DFT results

2H-silicon carbide in P63mc, No. 186, started as wurtzite | non-SCC DFTB (tight binding) | energy relative to the R3m phase 10.43 meV/atom